DFT results

Within hybrid DFT (HSE06), ScOCl [R-3m] is found to have a computed band-gap energy of 5.13 eV. Within r²SCAN+U, Ba3VO5 (barium vanadium oxide) [P4/mmm] is found to have a formation energy per atom of -2.91 eV per atom. Within a learned potential, on a structure that the potential relaxed and DFT didn't, VO3H3 [R3c] is found to have a MLIP-relaxed volume (no DFT relaxation) of 7.69 Å3/atom, an E_f (MLIP energy and geometry, not DFT-relaxed) of -1.604 eV per atom and a ΔE_MLIP vs. competing phases (MLIP-relaxed, not DFT-relaxed) of 48 meV/atom. Within DFT (r2SCAN), MnZnAl intermetallic [I4mm] is found to have a net spin moment of 0.00 Bohr magnetons per atom. Sb2O2S [Pmmn] was studied in r²SCAN+D4, where its net spin moment equals 0.00 Bohr magnetons per atom. SrCd2 intermetallic [P6/mmm] was studied in DFT (r2SCAN), where its net spin moment equals 0.00 Bohr magnetons per atom. MgInF3 (magnesium indium fluoride) [Pm-3m] was studied in r²SCAN+rVV10, where its net spin moment equals 0.00 Bohr magnetons per atom. MnReCl6 (manganese rhenium chloride) [P312] was studied in DFT (r2SCAN), where its magnetisation μ_0M computed with the r²SCAN functional equals 0.00 T.